crystal; symmetry; case; theory; result; lab value
Mo4AuGeC2; P-6m2; -; HSE06; DOS near EF (about ±0.2 eV) 0.397 states/eV per atom; -
TiCu5; F-43m; +1.5% uniaxial strain along [110]; PBEsol; calculated band gap 0.0 eV; -
NiAuPd3Al; #187; -; PBEsol+DMFT; "max. long-lived d moment (PM state) 0.252 μB; max. instantaneous d moment 1.003 μB; quasiparticle mass enhancement 1.433"; -
Sc5Ag4In; P4/mmm; -; HSE06; calculated band gap 0.0 eV; -
Y4Au3Sb; #139; -; BEEF-vdW; DOS near EF (about ±0.2 eV) 0.934 states/eV per atom; -
51R-silicon carbide; -; uniaxial strain ∥ [0001]: +3.6%, transverse dimensions constant; PBEsol; calculated minimum direct band gap 2.933 eV; unstrained SiC (cubic, F-43m): smallest direct gap 6.0 eV (300 K)
Cl; Pbca; -; r2SCAN+D3(BJ); electron band mass 1.85 m_e; -
Cd3SnO; #221; -; OFR2; DOS near EF (about ±0.2 eV) 0.381 states/eV per atom; -